DFT results

Zr2S2SeTe (P3m1)
functional: DFT (r2SCAN)
electronic density of states near the Fermi level (within about 0.2 eV): 0.442 states/eV per atom

FeNi2 (I4/mmm)
functional: LAK
remark: doubtful: it includes the strain energy of another functional's geometry
ΔH_f: -0.01 eV/atom

LaY2LuO6 (Cm), ε_biax = +1.5% in the (100) plane
functional: DFT-PBE
lattice parameter along the a axis: 13.36 Å
b-axis lattice constant: 3.598 Å
cell length c: 6.862 Å
density: 6.645 g/cc
⟨d_NN⟩: 2.252 Å
minimum first-shell distance around O: 2.186 Å

GeO2 (P6_3/mmc)
functional: DFT-PBE
calculated E_gap: 1.80 eV
lab value: GeO2 (rutile, P42/mnm): band gap = 4.68 eV